Calculated properties

We ran DD-RSH-CAM on a Li_{Cd} center in chalcopyrite cadmium silicon diarsenide and found that its transition level above valence band (0/-1) is 0.02 eV and its transition level below conduction band (0/-1) is 1.49 eV. When a chemically disordered alloy of Mn0.25Ni0.75WO4 [P2/c] is calculated with HSE06, the computed band gap is 3.02 eV. We ran r²SCAN+rVV10 on a chemically disordered alloy of CdTe0.75Se0.25 [P63mc] and found that its mean nearest neighbour distances (Cd–Se) is 2.67 Å and its mean nearest neighbour distances (Cd–Te) is 2.82 Å. We ran r2SCAN on a TcCs2F6(01-11) slab [P-3m1] (top layer 2 F, then F) and found that its moment within spheres of topmost atoms (Tc) is 1.70 μB. When an O_{As} center in CuAu-ordered Ga2AsP [P-4m2] (optimal growth conditions for forming the defect) is calculated with r²SCAN with HSE06 band edges, the formation energy with Fermi level in mid gap is 2.21 eV. When Mg on Si's site in Cu2MgSiTe4 [I-42m] is calculated with r²SCAN+rVV10 with HSE06 band edges, the unpaired electrons (charge -1) is 1 and the unpaired electrons (charge -2) is 0.00. We ran HSE06 on an αII-vanadium oxyphosphate(001) slab (top layer O, then 4 O, from the bulk band edges) and found that its ionization energy is 8.72 eV. When Cu on Th's site in TlCuThSe3 [Cmcm] is calculated with r²SCAN+rVV10 with HSE06 band edges (remark: further charges may be stable), the unpaired electrons (charge +1) is 2, the unpaired electrons (charge -1) is 0.00, the unpaired electrons (charge -2) is 1 and the unpaired electrons (charge -3) is 0.00. We ran r²SCAN with HSE06 band edges on Si on B's site in Ga7BN8 [Cm] (in the growth that favours it most) (remark: Its formation energy is below zero at every Fermi level, so either the crystal takes up this defect in bulk, or a competing phase that would limit it isn't listed) and found that its formation energy with Fermi level in mid gap is -2.30 eV. When Se vacancy in Ge4Se9 [Pca21] (site 4a at 0.15 0.3 0.09, in the growth that favours it most) is calculated with r²SCAN+rVV10 with HSE06 band edges (remark: further charges may be stable), the formation energy with Fermi level in mid gap is 1.20 eV. When a Mg_{Y} center in YLa3O6 [R-3] (3a site at (0, 0, 0)) is calculated with r²SCAN with HSE06 band edges, the emission width at 300 K (electron capture at charge 0) is 0.67 eV. We ran r2SCAN on a MnZr6Te2(0001) slab [P-62m] (top layer Zr3Mn, then Zr3Te2) and found that its work function is 3.29 eV.